DFT results

Formula  Symmetry  Theory  Shortest center-to-vertex distance in the Se coordination polyhedron [Å]  Longest Se–X distance (X = first-shell neighbor) [Å]
ZnBe3SeTe3  Pm, #6  HSE06 hybrid DFT  2.296  2.454
TiSn2Se6 (titanium tin selenide)  C2/m, #12  r²SCAN+D3(BJ)  2.591  2.744